First-principles data

Calculations on Ni2Al [P-3m1, No. 164] with PBEsol yield a volume of 11.2 Å³/atom. With PBE, we obtain for Hf3V2Se8Te2 [P3m1, No. 156] a density of states within about 0.4 eV of the Fermi level of 0.471 states/eV per atom, a spin polarisation near the Fermi level of 56.63 % and a largest spin moment on one atom of 1.756 μB.